{"compound": "hydroxylated m-ZrO₂(1̄11) at a bridging OH coverage of 4.5 nm⁻²", "system": "surface Zr atom (bonded to 6 O, and to O of the adsorbate; 1.2 Å below the adsorbate-free surface's top heavy atom) beside reacted EtCOOH (split into C3H5O2 (on Zr) and H (on O)), θ = 0.75 nm⁻²", "method": "r²SCAN on r²SCAN+rVV10 geometries", "remark": "other products may be lower", "ground-state QTAIM charge of Zr [e]": 2.69, "Bader charge on core-ionised Zr, counting the hole's positive charge [e]": 2.73}